DFT results

When a Si atom (bonded to 1 H at 1.50 Å, 1 O at 1.74 Å and 3 Si at 2.39 to 2.50 Å; bonded to the added H; 0.8 Å into the Si from the interface) at interstitial H (charge -1; at the interface) in a stack of model structure 2 for the SiO2-on-Si(001) system is calculated with PBEsol ΔSCF on HSE06 geometries (remark: atoms' shifts narrowly missed their lab check; one small model of the interface; the frozen core made Si's shifts 12% too large in test molecules), the Si 2p CLS vs. the same atom with the defect absent is -0.72 eV, the Si 2p core-level shift in the initial-state approximation, with respect to the same atom in the absence of the defect is -0.76 eV and the final-state component of the Si 2p CLS vs. the same atom in the defect-free cell is 0.04 eV.

When Bi on Si's site next to interstitial N in diamond cubic Si [Fd-3m] (charge 0, atom: Si with 1 N at 1.77 Å, 3 Si at 2.28 to 2.34 Å and 1 Bi at 2.83 Å, 1.8 Å from the defect) is calculated with r2SCAN ΔSCF (remark: such values missed their lab check; one k-point can split like atoms by about 0.3 eV; the frozen core may make Si's shifts 10 to 20% too large), the Si 2p core-level shift (CLS) referenced to the ideal bulk crystal is 0.40 eV, the initial-state component of the silicon 2p XPS chemical shift, referenced to the defect-free host is 0.38 eV and the core-hole screening component of the silicon 2p XPS chemical shift vs. the defect-free crystal is 0.02 eV.

When a Si atom (bonded to 3 C at 1.88 to 1.97 Å and 1 Si at 2.44 Å; 1.9 Å from the defect's centre; 2.4 Å into the 4H-SiC from the interface) at a C vacancy (charge -2; 3.8 Å into the 4H-SiC from the interface) in a stack of SiO2 on 4H-SiC(11-20) is calculated with r2SCAN ΔSCF on HSE06 geometries (remark: atoms' shifts narrowly missed their lab check; one small model of the interface; the frozen core made Si's shifts 12% too large in test molecules), the Si 2p CLS vs. the same atom with the defect absent is -1.93 eV.